Computed values

B26 N27 Rh1 [Cm] / r2SCAN+rVV10 / shear modulus: 95 GPa / Young's modulus: 232 GPa
ordered In0.5Al0.5N [Pna21] / DFT (r2SCAN) / density: 5.54 g/cm³ / energy above competing phases: 14 meV/atom / cohesive energy: 4.74 eV/atom